Calculated properties

formula & symmetry & case & method & remark & result \\
\hline
Pd5Sn & C2/m & Pt substituting for Pd (site 3 of 3), 1 in 30 & HSE06 hybrid DFT & - & substitution energy 0.2 eV \\
ScCr₅ & #12 & - & r2SCAN+rVV10 & - & D(E) averaged from about 0.4 eV below to about 0.4 eV above EF 0.898 states/eV per atom \\
Ta₃Mn & #123 & Hf_Ta (13-fold site), 1/24 substitution & GGA-PBEsol & - & substitution energy 0.2 eV \\
Tl3AgAl2F10 & Pmm2 & - & vdW-DF3-opt1 & doubtful: the cell and its end members may not have kept one structure & alloy formation enthalpy from the I4mm parent compounds Tl₂AlF₅ and Ag₂AlF₅ 11.32 meV per atom \\
Sc₄TiIn₅(110) slab & #123 & d_slab = 8.8 Å & DFT-LDA & - & net spin moment 0.0 μ_B/atom \\
Mn3Ni & Fmmm & Al substituting for Ni, 1 in 8 & r2SCAN meta-GGA & doubtful & substitution energy 2.0 eV \\
Zr₄N₃O & #65 & - & HSE06 hybrid DFT & - & heat of formation -2.0 eV/atom \\
TlSe-type InGaTe₂ & - & Sn_Te, 1/16 substitution & r2SCAN meta-GGA & - & cell parameter a 8.417 Å; c-axis length 6.850 Å; mean dopant–neighbour distance over the 2 closest atoms 2.726 Å; relative change in mean atomic volume -2.063 % \\